Calculated properties

- elementary step SiClF* → SiCl* + F* on the Si-terminated (011) surface of IrSi (axes b < a < c): RPBE//rev-vdW-DF2 activation energy from the adsorbed reactant 0.40 eV